r2SCAN+rVV10 gives Fm-3m Ag(111) on P-3m1 AgScSe2(10-10) (remark: this method failed a lab check: work of separation) an ideal work of separation (W_sep) of 1.16 J m-2. r2SCAN+rVV10 predicts that a Ti2AlC(0001)/hexagonal BN(0001) stack (remark: this method failed a lab check: work of separation) has an ideal work of separation (W_sep) of 1.15 J m-2. r2SCAN+rVV10 gives an Ag(111)/Ba2ZnO3(010) stack, coincidence cell 2 a shortest distance across the interface of 2.38 Å and an interface dipole Δ of 2.23 eV. HSE06 + SOC predicts that the In0.1875Al0.1875Ga0.625N/InGaN (31.25% In) heterojunction, (0001) orientation, at the in-plane lattice constant of ZnO has a conduction band offset Ec(In0.3125Ga0.6875N) − Ec(In0.1875Al0.1875Ga0.625N) of -0.535 eV, a calculated band gap Eg of In0.1875Al0.1875Ga0.625N of 2.85 eV and a calculated band gap Eg of In0.3125Ga0.6875N of 1.98 eV. r2SCAN+rVV10 with HSE06 band edges predicts that the Pd(111)/PbF2(111) interface has an n-type barrier height of 2.94 eV. r2SCAN+rVV10 with HSE06 band edges predicts that the YNiSb(110)/Si(110) interface has a valence band offset Ev(YNiSb) − Ev(Si) of 0.317 eV and a conduction band offset Ec(YNiSb) − Ec(Si) of -0.398 eV. r2SCAN+rVV10 with HSE06 band edges gives Ti(0001)/BaSi2O5(100) (remark: this method failed a lab check: a barrier's change between two metals on one substrate) an n-type barrier height of 0.977 eV and a p-type barrier height of 5.70 eV. r2SCAN+rVV10 predicts that a Co2B(110)/Sr(10-10) stack has an ideal work of separation (W_sep) of 2.97 J m-2, a shortest distance across the interface of 3.07 Å and a contact potential of 2.11 eV. r2SCAN+rVV10 predicts that a Ca4P2O(101)/Bi2Te3(0001) stack has an ideal work of separation (W_sep) of 0.610 J m-2, a shortest distance across the interface of 3.17 Å and an interface dipole Δ of -1.53 eV. r2SCAN+rVV10 with HSE06 band edges gives the cubic ZnS(110)/BiTaO4(010) interface a valence band offset Ev(ZnS) − Ev(BiTaO4) of 1.34 eV and a conduction band offset Ec(ZnS) − Ec(BiTaO4) of 0.533 eV. HSE06 + SOC gives the InGaSb (56.25% In)/InGaSb (50% In) heterojunction, (001) orientation, at the in-plane lattice constant of In0.0625Ga0.9375Sb a valence band offset Ev(In0.5625Ga0.4375Sb) − Ev(In0.5Ga0.5Sb) of 0.0222 eV, a calculated band gap Eg of In0.5625Ga0.4375Sb of 0.251 eV and a calculated band gap Eg of In0.5Ga0.5Sb of 0.320 eV. r2SCAN+rVV10 with HSE06 band edges gives the ZnSe(110)/SrZnO2(001) interface a valence band offset Ev(ZnSe) − Ev(SrZnO2) of 1.63 eV and a conduction band offset Ec(ZnSe) − Ec(SrZnO2) of 0.120 eV. r2SCAN+rVV10 gives Mo(110) on V2C(110) (ζ-Fe2N structure) a separation work of 4.65 J m-2, an adhesion work (no more than twice the surface energy of the metal) of 4.65 J m-2, a contact angle of 67.6 degrees and an interfacial spacing d of 1.82 Å. r2SCAN+rVV10 with HSE06 band edges predicts that the BaZnO2(0001)/Cu2O(111) interface has a valence band offset Ev(BaZnO2) − Ev(Cu2O) of -1.00 eV and a conduction band offset Ec(BaZnO2) − Ec(Cu2O) of 1.03 eV. r2SCAN+rVV10 with HSE06 band edges gives the MoSe2(0001)/MgAl2O4(111) interface a valence band offset Ev(MoSe2) − Ev(MgAl2O4) of 0.515 eV and a conduction band offset Ec(MoSe2) − Ec(MgAl2O4) of -5.35 eV. r2SCAN+rVV10 predicts that a Nb(110)/monoclinic ZrO2(110) stack, coincidence cell 2 (remark: this method failed a lab check: work of separation) has an ideal work of separation (W_sep) of 2.07 J m-2. r2SCAN+rVV10 predicts that Fm-3m Pt(100) on Fd-3m LaPt2(111), fit 4 has an ideal work of separation (W_sep) of 4.41 J m-2, a shortest distance across the interface of 2.67 Å and a contact potential of 2.38 eV. r2SCAN+rVV10 gives Fd-3m PrMg2(111) on Fm-3m Cu(111), fit 4 an ideal work of separation (W_sep) of 2.54 J m-2, a shortest distance across the interface of 2.52 Å and a contact potential of -1.62 eV. r2SCAN+rVV10 gives R-3 ZnSnF6(11-20) on Amm2 BaTiO3(100) an ideal work of separation (W_sep) of 0.947 J m-2, a shortest distance across the interface of 1.88 Å and an interface dipole Δ of 1.35 eV. r2SCAN+rVV10 predicts that a trigonal La2O3(0001)/Lu2SiO5(10-1) stack has an ideal work of separation (W_sep) of 1.31 J m-2, a shortest distance across the interface of 2.06 Å and an interface dipole Δ of -1.25 eV. r2SCAN+rVV10 with HSE06 band edges gives PrMg(110)/SrTiO3(110), coincidence cell 2 (remark: this method failed a lab check: a barrier's change between two metals on one substrate; 4f levels left out) an n-type barrier height of 0.0747 eV and a p-type barrier height of 3.26 eV. r2SCAN+rVV10 predicts that a ZrPtGe(001)/HfC(100) stack has an ideal work of separation (W_sep) of 2.44 J m-2, a shortest distance across the interface of 2.07 Å and a contact potential of 0.475 eV. r2SCAN+rVV10 predicts that a RuSb2(110)/trigonal Si3N4(10-10) stack has an ideal work of separation (W_sep) of 1.44 J m-2, a shortest distance across the interface of 2.04 Å and an interface dipole Δ of 0.0111 eV. r2SCAN+rVV10 predicts that a CoF2(101)/WS2(0001) stack has an ideal work of separation (W_sep) of 0.361 J m-2, a shortest distance across the interface of 2.86 Å and an interface dipole Δ of 0.368 eV. DFT-r2SCAN predicts that cubic ordered Sr0.5Ca0.5Al2 [#216] has a density of 2.92 g/cm^3, a decomposition energy (negative if stable) of 18 meV per atom, an atomisation energy per atom of 3.35 eV atom⁻¹ and an electronic DOS g(EF) of 0.44 per eV per atom. r2SCAN with HSE06 band edges predicts that the Si(111)–Y3Si5 interface, with segregated Hf (remark: this method failed a lab check: a barrier's change on adding atoms) has an n-type barrier height of 0.114 eV and a p-type barrier height of 1.01 eV. r2SCAN+rVV10 with HSE06 band edges gives the AlInAs2(100) [zincblende (110)]/trigonal GeO2(10-11) interface a valence band offset Ev(AlInAs2) − Ev(GeO2) of 3.60 eV and a conduction band offset Ec(AlInAs2) − Ec(GeO2) of -0.435 eV. r2SCAN+rVV10 gives P63/mmc MoTe2(0001) on P-3m1 SnS2(0001), fit 2 an ideal work of separation (W_sep) of 0.256 J m-2, a shortest distance across the interface of 3.61 Å and an interface dipole Δ of -0.579 eV. r2SCAN+rVV10 with HSE06 band edges gives P63/mmc LiNbO2(0001) on P-3m1 ZrSe2(0001) a valence band offset Ev(LiNbO2) − Ev(ZrSe2) of 0.449 eV and a conduction band offset Ec(LiNbO2) − Ec(ZrSe2) of 1.96 eV. r2SCAN+rVV10 gives a MgB7(001)/WSe2(0001) stack an ideal work of separation (W_sep) of 0.448 J m-2, a shortest distance across the interface of 2.74 Å and an interface dipole Δ of -0.215 eV. DFT-r2SCAN predicts that the interphase boundary between Ag and Ta has an interface energy of 0.917 J m-2 and a W_sep of 2.56 J m-2. r2SCAN+rVV10 predicts that a Ca2Pt3O8(0001)/SiC(111)B (F-43m) stack has an ideal work of separation (W_sep) of 1.99 J m-2, a shortest distance across the interface of 1.95 Å and an interface dipole Δ of -4.15 eV.